Calculated properties

ZnTe in F-43m, 90° Shockley partial, Burgers vector 1/6⟨112⟩, line along ⟨110⟩, glide plane (111), core structure: glide set, unreconstructed, dipole array with cores 20 Å apart; r2SCAN (remark: not checked against measurements); minimum bond angle at the Te core: 97 °; largest bond angle in the Te core: 121 °; minimum relative change in atomic Voronoi volume at the Te core, relative to bulk: -3.6 %; most positive relative deviation of an atom's Voronoi cell volume from its bulk value at the Te core: 7.8 %
bare Mo(110), tetrakis(dimethylamido)hafnium adsorbed on a full inhibitor layer of aniline (bound by aniline → C6H6N* + ½ H2; 2.6 per nm²), 1.54 nm² cell, gas at 10 Pa; transition-state theory on optB88-vdW//r2SCAN+rVV10 (remark: not checked against measurements; with estimated vibrations); base-10 logarithm of the equilibrium fractional coverage of the intact adsorbate at 250 °C, without reactions: -6.1
Ca/Zr co-substituted GaN in the layered hexagonal phase, kept flat, with cation-site fractions of 12.5% and 12.5%, respectively, zero stress, one Ga36Ca6Zr6N48 special quasirandom structure (SQS); r2SCAN+rVV10; mean Ga charge state from Bader partitioning, positive for electron loss: 1.66 e; mean Zr charge state from Bader partitioning, positive for electron loss: 2.32 e; mean Ca charge state from Bader partitioning, positive for electron loss: 1.43 e; mean N charge state from Bader partitioning, positive for electron loss: -1.71 e
SiBrI2 adsorbed on Si/Ti-terminated C54-TiSi2(131) (axes a < b < c); r2SCAN+rVV10//rev-vdW-DF2 (remark: the same calculation in rev-vdW-DF2 missed its lab check; some starts fell apart, so it may be short-lived); formation energy w.r.t. HBr(g) + SiH4(g) + HI(g) + H2(g): -4.86 eV
the reaction TiCpCl3* + AlCl2* → TiCpCl2* + AlCl3* on Al-terminated γ-TiAl(110); RPBE//rev-vdW-DF2 (remark: this method puts whole depositions too far uphill; may include the slab's own magnetism); ΔE_rxn (species adsorbed separately): -0.50 eV
transition state 3 for aqueous-phase rupture of the Si–N bond by H3PO4 in a Si(NHSiH3)2F-NHSiH3 cluster representing silicon nitride, 3 further explicit waters, etchant at 1 mol/L, associative path; at this point: Si-N breaks; ωB97M-V/SMD//B3LYP-D4; Wiberg bond order between the central Si and the leaving N: 0.03; intrinsic atomic orbital partial charge on the central silicon atom: 1.90 e; IAO charge on the leaving N: -1.03 e
3C-silicon carbide; r2SCAN; distance between Si and its 4 nearest C neighbours: 1.89 Å; longitudinal force constant Φ_L(Si–C) for the 4 C atoms nearest to Si: 10.0 eV/Å²
amorphous Ga2O3 (a-Ga2O3), Ga atom (bonded to 5 O; 3.67 Å from the defect) at an O vacancy (charge 0; the missing O was bonded to 2 Ga; nearest metals Ga at 1.3 Å, Ga at 1.6 Å, Ga at 3.0 Å, Ga at 3.5 Å and Ga at 3.7 Å); HSE06 on r2SCAN geometries (remark: such values missed their lab check; a learned potential made the glass; includes a lasting rearrangement of the glass); ⁷¹Ga quadrupolar coupling constant C_Q: 19.0 MHz
[In(C6H4N3)(H2O)6]2+ in water, pentagonal bipyramidal, singlet, ligand bound by 1 ring N; ligand, in any protonation state: benzotriazole; ωB97M-V/SMD//B3LYP-D4 with no outer waters; IAO partial charge of In: 1.62 e; intrinsic atomic orbital charge on the benzotriazole ligand: -0.57 e; mean IAO fragment charge per aquo ligand: 0.16 e; most positive IAO partial charge among the hydrogen atoms: 0.447 e
IrAl(110) slab with one Ag atom substituted at the Ir site 2.3 Å below its Al/Ir-terminated surface; rev-vdW-DF2 (remark: this method missed its lab check on pure metals); E_sub (Ag replacing Ir, solid Ag and Ir as references): 1.58 eV; seg. energy (ref. like site at depth 4.4 Å, negative favors this site): -0.58 eV
AlN with 6.25% cation-site Hf doping compensated by 2.08% cation-site vacancies in the layered-hexagonal (h-BN-type) phase, layers held planar, zero stress, one Al44Hf3N48 special quasirandom structure (SQS); r2SCAN+rVV10 (remark: the same calculation in HSE06 missed its lab check); calculated band gap (counting any defect levels): 3.34 eV
α-cristobalite SiO2(101) with 2.4 OSiMe3 and 2.4 OH per nm², surface C atom (bonded to 3 H, and to C of the adsorbate; 0.6 Å below the adsorbate-free surface's top heavy atom) beside reacted CO2 (turned into C2H3O2 (with CH3 from the slab, on Si)), coverage 0.61 per nm²; HSE06 ΔSCF on r2SCAN+rVV10 geometries (remark: its lab check passed, but had no case like this; one of several forms of this termination; other products may be lower); C 1s BE (vs. E_vac of the adsorbate-free surface, one-point calibration to experiment): 290.12 eV
amorphous InGaZnO4 (a-InGaZnO4), O atom (bonded to 1 In, 1 Ga and 2 Zn; 3.90 Å from the defect) at interstitial H (charge +1; as a hydroxyl; nearest metals Ga at 2.5 Å, Zn at 2.5 Å, Zn at 2.5 Å, Zn at 2.6 Å and Ga at 3.0 Å); LAK on r2SCAN geometries (remark: such values missed their lab check; a learned potential made the glass); ¹⁷O quadrupole coupling C_Q (eQV_zz/h): -2.57 MHz
orthorhombic CaAg2 in Imma, r2SCAN-relaxed structure, a < b < c; LAK + Boltzmann transport with a constant mean free path (remark: the same calculation in r2SCAN missed its lab check); 295 K ordinary Hall coeff. (low field, B along a, − for electrons, + for holes): -7.37 ×10⁻¹⁰ m³/C; ordinary Hall effect (OHE) coefficient in a weak b-axis magnetic field at 295 K (negative for electrons): -2.25 ×10⁻¹⁰ m³/C; ordinary Hall resistivity per unit field ρ_H/B at 295 K for weak B along c (negative for electron-like conduction): -2.87 ×10⁻¹⁰ m³/C; direction-averaged ordinary low-field Hall coefficient R_H at 295 K (negative for electrons): -4.16 ×10⁻¹⁰ m³/C
transition state of the gas-phase ligand exchange MoH2Cp2 + AlH3 → MoH3Cp + AlH2Cp, reaction step 2 of 2 on the singlet potential energy surface; ωB97X-D3(BJ); abs(ν_imag): 127 cm⁻¹; internuclear distance R(Mo–Al) of the additional bond between the two reactant fragments: 2.94 Å; Mayer bond order of the extra molybdenum–aluminum bond connecting the two reactant fragments: 0.29; internuclear distance R(H–Al) of the additional bond between the two reactant fragments: 2.16 Å; Mayer bond order of the extra hydrogen–aluminum bond connecting the two reactant fragments: 0.16; Hirshfeld fragment charge (first reactant): 0.16 e
the gas-phase dissociative ionization e⁻ + SnCl2(CO) → SnCl(CO)⁺ + Cl + 2 e⁻; CCSD(T)//ωB97X-D3(BJ) (remark: not checked against measurements); thermodynamic threshold (T = 0 K): 10.76 eV
bare monoclinic WO3(001), ligand transfer O* + Hhfac → O-H* + hfac*, which hands hfac to a top W atom (originally bonded to 5 O), 1.08 nm² cell; r2SCAN+rVV10 (remark: not checked against measurements); energy of adsorption before the reaction step (negative if bound): -1.03 eV
amorphous In-Ga mixed oxide with a molar In-to-Ga ratio of 2:1, O atom (bonded to 4 In at 2.20 to 2.27 Å), quenched sample no. 1, free of defects; r2SCAN with semicore states (remark: such values missed their lab check; a learned potential made the glass); ¹⁷O quadrupole coupling C_Q (eQV_zz/h): 2.57 MHz
ethanol adsorbed on clean Ti(0001), coverage 0.84 × 10¹⁴ cm⁻², molecular state; rev-vdW-DF2 (remark: the same calculation in r2SCAN+rVV10 missed its lab check; the program warned about an electronic state; at best metastable, as a reacted form is lower in r2SCAN+rVV10); energy of adsorption, negative when adsorption is favorable: -1.14 eV
substitutional C_O in the a-SiO2-based stack between Mo(110) electrodes, O excess 1.8 nm⁻², interface 1, a-SiO2 side, 9.0 Å from the electrode's surface plane, site bonded to 2 Si, 8.9×10¹³ /cm²; r2SCAN (remark: one site in one model; includes a wider rearrangement of the stack; not checked against measurements); formation energy for an electron chemical potential equal to the electrode Fermi level, using graphite and gas-phase O2 molecules as references: 7.98 eV
the aqueous half-reaction [SnCl4(H2O)2] + 2 e⁻ ⇌ [SnCl4]²⁻ + 2 H2O; DLPNO-CCSD(T)/CBS//B3LYP-D4 plus ωB97M-V/SMD solvation with no outer waters and a literature proton hydration energy (remark: the same calculation in ωB97M-V/SMD missed its lab check; the method's mean absolute error on like measurements is 0.29 V); standard potential E° vs. SHE: 0.11 V
reaction IrH(PF3)4(g) + SiH4(g) → IrSi(s) + 4 PF3(g) + 5/2 H2(g); RPBE//rev-vdW-DF2 (remark: this method missed its lab check, putting depositions too far uphill); E_elec(products) − E_elec(reactants): 0.39 eV; ΔG_rxn (200 °C, each gas at 1 bar): -3.03 eV; ΔG_rxn (300 °C, each gas at 1 bar): -3.66 eV; ΔG_rxn (400 °C, each gas at 1 bar): -4.30 eV
cyclo[C(CCH)CCHCHCH]* → cyclo[C(CCH)CCCHCH]* + H* on Ir(211); harmonic transition-state theory on rev-vdW-DF2 (remark: this method missed its lab check on barriers); log10 of the forward rate constant in s⁻¹ at 200 °C: 1.8; log10 of the forward rate constant in s⁻¹ at 300 °C: 4.0; log10 of the forward rate constant in s⁻¹ at 400 °C: 5.5; log10 of the reverse rate coefficient in s⁻¹ per surface site at 300 °C, for unit coverages of the reacting species: 6.0
reaction Ru(Me-amd)2(CO)2* → Ru(CH3NC(CH3)NCH2)(Me-amd)(CO)2* + H* on Al-terminated RuAl(100), Me-amd: N,N'-dimethylacetamidinate; harmonic transition-state theory on RPBE//rev-vdW-DF2; log10 of the forward rate constant in s⁻¹ at 200 °C: -2.6; log10 of the forward rate constant in s⁻¹ at 300 °C: 0.1; log10 of the forward rate constant in s⁻¹ at 400 °C: 2.0; log10 of the reverse rate coefficient in s⁻¹ per surface site at 300 °C, for unit coverages of the reacting species: -12.4; log10 of the probability of reaction per surface impingement from the gas at 300 °C: -21.7
amorphous indium gallium zinc oxide with an atomic ratio of In:Ga:Zn = 2:3:1, O atom (neighbours Ga at 1.83 Å (which has 3 O), In at 2.22 Å (5 O), In at 2.26 Å (6 O); 3.17 Å from the defect) at an O vacancy (charge +1; the missing O was bonded to 2 Ga and 1 Zn; nearest metals Ga at 1.8 Å, Ga at 1.8 Å, Zn at 2.7 Å, Ga at 3.5 Å and Zn at 3.5 Å); HSE06 on r2SCAN geometries (remark: a learned potential made the glass; this form is never the stable one in HSE06); s-like net spin within the atom's PAW radius: 0.004 electrons; p-orbital spin population in the atom's PAW sphere: 0.127 electrons
adsorbed GeCl4 on a fluorinated α-Al2O3 (0001) surface carrying 15.3 bridging F atoms per nm², coverage 0.73 × 10¹⁴ cm⁻², molecular state; r2SCAN+rVV10 (remark: not checked against measurements); energy of adsorption, negative when adsorption is favorable: -0.34 eV
Cl⁻ attack on a Ge(OH)3-OGe(OH)3 cluster representing GeO2 with Ge–O bond rupture in aqueous medium, with 3 extra explicit water molecules and 1 M etchant, via an associative route; ωB97M-V/SMD//B3LYP-D4 (remark: this method missed its lab check); ΔG_RC relative to isolated reactants (T = 25 °C): -0.7 kJ/mol; G(TS1) − G(separated reactants) for Ge–Cl formation at 25 °C: 23.8 kJ/mol; G(adduct intermediate) − G(separated reactants) at 25 °C: 16.2 kJ/mol; relative free energy of TS2 at 25 °C (Ge-O cleavage, separated reactants taken as zero): 70.7 kJ/mol; Gibbs free energy of the product complex relative to the separated reactants at 25 °C: 21.2 kJ/mol
(001) facet of monoclinic-phase HfO2, fluorinated to 7.6 bridging F per nm², surface F atom (bonded to 2 Hf; 0.6 Å below the surface's top heavy atom; one of 4 alike); r2SCAN+rVV10 (remark: one of several forms of this termination; the surface is metastable, as it has a lower form); d_min(F–Hf): 2.12 Å; largest bond length d(F–Hf): 2.14 Å
O vacancy near the interface of Hf0.5Zr0.5O2 on SiO2 on Si(001), 4.6 Å into the amorphous Hf0.5Zr0.5O2 from interface 2, the first interface of SiO2 with Hf0.5Zr0.5O2, total charge +1, reaction: H in the O vacancy → the vacancy + H on a nearby anion; HSE06 (remark: one path at one site in one model; an end point may not be fully relaxed; more than one step, with one saddle converged; the end differs between HSE06 and r2SCAN; not checked against measurements); E_TS − E_FS: 0.61 eV
isolated neutral Cl–V atom pair, lowest electronic state found, interaction energy divided by the bare nuclear Coulomb repulsion; scalar-relativistic r2SCAN (remark: not checked against measurements; r2SCAN's free V atom has a configuration that isn't the lowest in CCSD(T)); interatomic screening function at 0.8 Å separation: 0.0259; interatomic screening function at 0.9 Å separation: 0.0177; interatomic screening function at 1 Å separation: 0.0123; interatomic screening function at 1.1 Å separation: 0.00892; interatomic screening function at 1.2 Å separation: 0.00624; interatomic screening function at 1.3 Å separation: 0.00417
amorphous Ga-Zn oxide (Ga:Zn = 1:1), O atom (bonded to 2 Ga and 1 Zn; 3.67 Å from the defect) at an O vacancy holding two H (charge +2; as one H on metal and a hydroxyl; the missing O was bonded to 2 Ga and 2 Zn; nearest metals Ga at 1.8 Å, Zn at 2.6 Å, Zn at 2.9 Å, Ga at 3.0 Å and Zn at 3.1 Å); LAK on r2SCAN geometries (remark: such values missed their lab check; a learned potential made the glass); ¹⁷O quadrupole coupling C_Q (eQV_zz/h): 5.03 MHz
cubic boron arsenide, Mg at an interstitial site, defects of charge +2, ignoring scattering from mobile carriers; r2SCAN + T-matrix and Boltzmann transport (remark: this method missed its lab check on dopants that give free carriers); lattice heat conductivity for 1 × 10¹⁷ defects per cubic centimetre at 300 K: 1420 W/m·K; phonon thermal conductivity at 300 K and a defect density of 1 × 10¹⁸ cm⁻³: 1170 W/m·K; lattice thermal conductivity at 300 K for a defect concentration of 1 × 10¹⁹ cm⁻³: 526 W/m·K; lattice heat conductivity for 1 × 10²⁰ defects per cubic centimetre at 300 K: 170 W/m·K; lattice thermal conductivity at 300 K for a defect concentration of 1 × 10²¹ cm⁻³: 72.8 W/m·K